According to DFT (r2SCAN), F interstitial at the asymmetric Σ75 (3 -4 0)/(2 -11 10) grain boundary in bcc Mo (52.2°) (site at rank 117 of 129 in descending stability according to a machine-learned interatomic potential, solute atoms per area 0.67 nm⁻²) has a d_min(F-Mo) of 2.05 angstrom, a q_Bader(F solute) of -0.81 e and a volume of the F solute's Voronoi cell of 11.7 Å³.